First-principles data

We ran r2SCAN on Co$_{2}$Sn$_{3}$ (No. 194) and found that its density ρ is 8.588 g/cm³, its ⟨d$_{NN}$⟩ is 2.551 angstrom, its a-axis lattice constant is 4.093 angstrom, its lattice constant c is 12.64 angstrom and its mean Co-site bond distance (CN = 8) is 2.627 angstrom.
When NbSe$_{2}$ (No. 186) is calculated with rev-vdW-DF2, the density ρ is 6.429 g/cm³, the ⟨d$_{NN}$⟩ is 2.606 angstrom, the a-axis lattice constant is 3.456 angstrom, the lattice constant c is 25.06 angstrom and the mean Nb-site bond distance (CN = 6) is 2.607 angstrom. When NbSe2 (2H, P63/mmc) is measured, the density is 6.3 g/cm³.